DFT results

We ran GGA-PBEsol on the band of the C-C stretch of CH3 bonded to C (mixed with the skeletal bend at C bonded to three C and Hf; one mode per cell) at the reacting site after the step O-H* + Hf(MeCp)2Me(OMe) → O-Hf(MeCp)2(OMe)* + CH4 on α-cristobalite SiO2(101) with 4.9 single silanols per nm² (1.6 nm² cell) (remark: another conformer than in r2SCAN+rVV10; the product may have lower forms) and found that its mean bond distance of the stretching bonds is 1.489 angstrom.